Computed values

According to DFT (PBEsol), SnInTa2S4 in P-6m2 has a volume of 20.4 Å³ per atom. According to SevenNet-0 (machine-learned potential), AgIrMoW in Pmm2 (remark: doubtful: it relaxed to a cell whose proportions differ from the given one's by over 8%; without LO-TO splitting) has a highest zone-center phonon of 198 cm⁻¹.